First-principles data

| Crystal | Case | Theory | Remark | ΔBE(O 1s) relative to the O mean in the defect-free film [eV] |
|---|---|---|---|---|
| amorphous-phase InGaZnO$_4$ | O atom (neighbours Ga at 1.91 Å (which has 5 O), In at 2.16 Å (5 O), In at 2.17 Å (5 O), In at 2.22 Å (6 O)), defect-free, quenched sample 4 | r2SCAN ΔSCF | not checked against measurements; a learned potential made the glass | 0.14 |